r²SCAN gives AgZn2WO6 (#1) a formation energy from the elements of -1.55 eV atom⁻¹.
r2SCAN+rVV10 predicts that CsNpSn2Br8 (#2) has a formation energy from the elements of -1.35 eV atom⁻¹.
r²SCAN predicts that HfTi3Bi2As2 (P3m1) has a formation energy from the elements of -0.69 eV atom⁻¹.
r²SCAN predicts that LaLuS3 (#63) has a formation energy from the elements of -2.45 eV atom⁻¹.
r²SCAN predicts that Sr2CuAg (#11) has a formation energy from the elements of -0.15 eV atom⁻¹.
r2SCAN+U predicts that Cu3Fe4CmO12 (Im-3) has a formation energy from the elements of -1.59 eV atom⁻¹.
r²SCAN predicts that NiAu14Sn (Amm2) has a formation energy from the elements of 0.03 eV atom⁻¹.
r²SCAN predicts that V2H (#141) has a formation energy from the elements of -0.18 eV atom⁻¹.
r²SCAN gives In2Ga3P3S3 (#25) a formation energy from the elements of -0.60 eV atom⁻¹.
r²SCAN gives RbLi2H3 (#139) a formation energy from the elements of -0.37 eV atom⁻¹.
r²SCAN predicts that Pd2Au2Sn (#74) has a formation energy from the elements of -0.25 eV atom⁻¹.
r²SCAN gives CaLaNi2Si4 (#38) a formation energy from the elements of -0.71 eV atom⁻¹.
r²SCAN gives La4YSn3 (I4/mcm) a formation energy from the elements of -0.85 eV atom⁻¹.
r²SCAN predicts that LiGa(SeO3)2 (#122) has a formation energy from the elements of -1.41 eV atom⁻¹.
r²SCAN gives CsLiTiO3 (#63) a formation energy from the elements of -2.71 eV atom⁻¹.
r2SCAN+rVV10 gives MoP2O8 (#18) a formation energy from the elements of -2.22 eV atom⁻¹.
r²SCAN predicts that BaPdZrS3 (#11) has a formation energy from the elements of -1.75 eV atom⁻¹.
r2SCAN+rVV10 predicts that C8H6O6Pb (P-1) has a formation energy from the elements of -0.68 eV atom⁻¹.
r2SCAN+rVV10 predicts that La6Bi3Te2Se (#12) has a formation energy from the elements of -1.65 eV atom⁻¹.
r²SCAN predicts that Zr2TiPd (#123) has a formation energy from the elements of -0.34 eV atom⁻¹.
r2SCAN+rVV10 gives Tl3CdPu2S6 (#12) a formation energy from the elements of -1.20 eV atom⁻¹.
r2SCAN+rVV10 predicts that C12H12BiBr3N2 (#2) has a formation energy from the elements of -0.15 eV atom⁻¹.
r²SCAN gives Ti3CO3 (#11) a formation energy from the elements of -2.55 eV atom⁻¹.
r²SCAN predicts that La2Zn2InGa (#156) has a formation energy from the elements of -0.60 eV atom⁻¹.